Simulation summary

tetragonal SrTiO3, Al–vacancy defect pair (Al_Ti–V_O), charge +2, spin 1/2, on the O site with 4 Sr and 2 Ti at a mean 2.49 Å, about C1 symmetry, nucleus: Sr with 12 O at 2.65 to 2.91 Å, 2.79 Å from the atom with the most spin
functional: hybrid DFT (HSE06)
remark: some of the distortion may be the host's own; the isotropic part lacks core polarization
isotropic ⁸⁷Sr hyperfine coupling a: 4.06 MHz
axial ⁸⁷Sr hyperfine coupling b (A∥ = a + 2b): 0.25 MHz